{"formula": "H-terminated Si(100)-(2×1), one H per dimer atom", "case": "etch step (*Si)2SiI2 + I(g) → (*Si)SiI3 + *Si• (I• breaking the Si-Si back bond; once the site has reacted with 1 HI), 1.18 nm² supercell", "xc": "HSE06-D3(BJ)//r²SCAN+rVV10", "remark": "this method missed its lab check on barriers; a barrierless path may exist; a structure isn't fully relaxed; its electronic state is in doubt; semilocal DFT tends to lower or remove radicals' barriers", "energy barrier from the adsorbed state [eV]": 0.32, "reverse activation energy [eV]": 0.47}
{"formula": "(101) surface of α-cristobalite SiO2 with 4.9 Q³ silanols per nm²", "case": "reaction O-SiMe2Cl* + H2O → O-SiMe2(OH)* + HCl (co-reactant's ligand exchange; following O-H* + SiMe2Cl2 → O-SiMe2Cl* + HCl; the grafted Si is bonded to one O of the surface), cell area 1.63 nm²", "xc": "HSE06-D3(BJ)//r²SCAN+rVV10 with a ωB97M-V cluster correction", "remark": "r2SCAN+rVV10 missed its lab check on barriers; a higher saddle may lie on the way", "reaction barrier with respect to the adsorbed initial state [eV]": 1.09, "relative energy of the TS (separated reactants = 0) [eV]": 0.37, "reverse activation barrier E_a,r with respect to the adsorbed products [eV]": 0.95}
{"formula": "otherwise hydrogen-covered germanium (001)-(2×1) surface", "case": "reaction F* + H* → HF(g) (recombinative desorption) at the two atoms of one dimer (Ge-F and Ge-H), 2.56 nm² supercell", "xc": "HSE06-D3(BJ)//r²SCAN+rVV10", "remark": "r2SCAN+rVV10 missed its lab check on barriers", "E_a [eV]": 1.82, "E_b,rev referenced to the adsorbed products [eV]": 0.46}